Simulation summary

With PET-MAD-S 1.6 (machine-learned potential), we obtain for rhombohedral Ag1 Cl5 Na4 [R-3m, no. 166] a volume per atom of 21.9 Å3/atom.
With DFT-LDA, we obtain for MgZr3Ti2 [P4/mmm] a DOS near E_F (about ±0.2 eV) of 1.152 states/eV per atom.